DFT results

formula	space group	case	functional	net spin moment of the cell [μB]	largest spin moment on one atom [μB]
zinc-blende magnesium selenide	F-43m, cubic	platinum atom occupying a magnesium lattice site, 1 in 27	r2SCAN+rVV10	2	0.916